Computed values

Calculations on the reaction O-H* + CoCp(CO)2 → O-Co(CO)2* + CpH (CoCp(CO)2 = dicarbonyl(cyclopentadienyl)cobalt) on a-SiO2 (4.1 OH/nm²) (surface cell area 1.45 nm², p = 10 Pa) with transition-state theory on rev-vdW-DF2//r2SCAN+rVV10 (remark: this method missed its lab check on sticking probabilities; a lower path may exist; one patch of a glass that a learned potential made; other bonds change too; the slab has a lower form) yield a log10 of the net rate per site in s⁻¹, ignoring competing reactions (150 °C) of -14.2, a log10 of the net rate per site in s⁻¹, ignoring competing reactions (250 °C) of -11.5, a log10 of the net rate per site in s⁻¹, ignoring competing reactions (350 °C) of -9.7 and a log10 of the net rate per site in s⁻¹, ignoring competing reactions (450 °C) of -8.4.
Calculations on the reaction MoOCl4 → MoOCl3* + Cl* at a full inhibitor layer of (dimethylamino)trimethylsilane (bound by SiMe3(NMe2) → SiC5H14N* + ½ H2; 2.0 per nm²), less one molecule per cell, on bare W(110) (1.48 nm² cell, gas at 10 Pa) with transition-state theory on r2SCAN+rVV10 (remark: not checked against measurements; with estimated vibrations) yield a log10 of the net rate per site in s⁻¹, ignoring competing reactions (250 °C) of 4.2, a log10 of the net rate per site in s⁻¹, ignoring competing reactions (400 °C) of 4.1 and a log10 of the net rate per site in s⁻¹, ignoring competing reactions (550 °C) of 4.1.
Calculations on the reaction Ru(EtCp)2 → C14H17Ru* + H* (by C-H scission; Ru(EtCp)2 = bis(ethylcyclopentadienyl)ruthenium) at a full inhibitor layer of pyridine (bound by pyridine → pyridine*; 2.5 per nm²), less one molecule per cell, on bare ruthenium(0001) (surface cell area 1.57 nm², p = 10 Pa) with transition-state theory on r2SCAN+rVV10 (remark: not checked against measurements; assumes that the H is carried off; with estimated vibrations) yield a log10 of the net rate per site in s⁻¹, ignoring competing reactions (150 °C) of 0.6, a log10 of the net rate per site in s⁻¹, ignoring competing reactions (250 °C) of 0.3 and a log10 of the net rate per site in s⁻¹, ignoring competing reactions (350 °C) of 0.0.
With transition-state theory on rev-vdW-DF2//r2SCAN+rVV10, we obtain for the reaction Mo(CO)6 → Mo(CO)5* + CO at a full inhibitor layer of 1-octanethiol (bound by OctSH + OH* → C8H17S* + H2O; 4.5 per nm²) on amorphous Al2O3 with 7.2 OH per nm² (1.11 nm² cell, gas at 10 Pa) (remark: not checked against measurements; from a constrained structure, not a true saddle; one patch of a glass that a learned potential made; the final products' energy is unknown; the slab has a lower form; with estimated vibrations) a log10 of the net rate per site in s⁻¹, ignoring competing reactions (150 °C) of -53.1, a log10 of the net rate per site in s⁻¹, ignoring competing reactions (250 °C) of -43.0 and a log10 of the net rate per site in s⁻¹, ignoring competing reactions (350 °C) of -36.1.